Simulation summary

r2SCAN+rVV10 predicts that W2HfS5Te (space group Cm) (remark: doubtful) has a hole effective mass m_h* harmonically averaged over directions of 2.144 m0.

SevenNet-l3i5 (machine-learned potential) predicts that La6SnPb2 (space group Amm2) (remark: doubtful) has an incompressibility of 41 GPa.

LDA (VWN) predicts that CoPtRhTa (space group Pmmm) has a total magnetic moment per atom of 0.1 μB/atom.

HSE06 gives ordered Na0.5Li0.5VS2 (space group P-3m1) an E_form of -1.2 eV/atom.

r2SCAN gives O3TiV (space group R3c) a calculated lowest unoccupied minus highest occupied band energy on the Brillouin-zone sampling grid (can exceed the band gap, 0 if smaller than 0.1 eV) of 0.71 eV.

DD-PBE0 predicts that LuO8ScTa2 (space group P2) has a calculated E_g (direct) of 6.066 eV.

r2SCAN gives Co2O3 (space group Ia-3) (at the lattice parameters of Mn2O3) a minimum optical phonon frequency ω_min at the Γ point (imaginary modes negative) of -85.58 1/cm.

PBEsol gives FePd2Pt (space group P3m1) (at the lattice parameters of FeCoPd2) an average nearest-neighbor distance of 2.545 angstrom and an average distance from the Pt site to its 12 nearest neighbors of 2.649 angstrom.

HSE06 predicts that Cl4LiLu (space group I41/a) ((100) plane strained biaxially by +1.2%) has a calculated electronic band gap of 6.2 eV.

r2SCAN predicts that ordered Mg0.5Hg0.5PbP2 (space group I-4) (at the lattice parameters of MgHgSn2P4) has an incompressibility of 73 GPa.

PBEsol gives In3GaV4O16 (space group C2) an atomic volume of 11 Å3/atom.

EAM (force field) gives Au3Co2Cu5Fe2 (space group Cm) a minimum optical phonon frequency ω_min at the Γ point (imaginary modes negative) of 46.61 1/cm.

LDA predicts that Li3SbS3 (space group R-3) (-2% biaxial strain in the (0001) plane) has a hole effective mass m_h* harmonically averaged over directions of 0.810 m0.

HSE06 predicts that Ir4MgSc (space group F-43m) has a density of electronic states g(E) within roughly 0.2 eV on either side of the Fermi level of 0.635 states/eV per atom.

PBEsol gives rock-salt NaCl (space group Fm-3m) an arithmetic mean of the Voigt and Reuss shear moduli of 15.46 GPa, an aggregate Young's modulus Y (VRH) of 38.91 GPa, an elastic modulus C11 of 56.87 GPa, an elastic modulus C12 of 11.85 GPa and an elastic modulus C44 of 11.97 GPa. When NaCl (Fm-3m) is measured, the shear modulus is 14.7 GPa (polycrystal, 98% dense), the Young's modulus is 40 GPa (rock salt), the C11 is 48.5 GPa (rocksalt), the C12 is 12.7 GPa (NaCl type, single crystal) and the C44 is 12.7 GPa (rock-salt, single crystal, bending and twisting rods).

HSE06 gives LiSe2V (space group R3m) a calculated electronic band gap of 0.9 eV.